Computed values

PBEsol on HSE06 geometries gives the Nb_Hf–Zr_Hf pair in m-hafnium oxide (charge 0, spin 1/2, about C1 symmetry, nucleus: Zr with 7 O at 2.04 to 2.27 Å, part of the defect, 3.92 Å from the atom with the most spin) a net spin on the atom (in its Voronoi cell) of 0.025 electrons.
PBEsol on HSE06 geometries predicts that the Sc_Si–F_i pair in 4H-silicon carbide (4H polytype, charge +1, spin 1/2, on the quasi-cubic site of Si, about Cs symmetry, nucleus: Si with 4 C at 1.87 to 1.89 Å, 1.87 Å from the atom with the most spin, mean of 2 alike) has a net spin on the atom (in its Voronoi cell) of 0.004 electrons.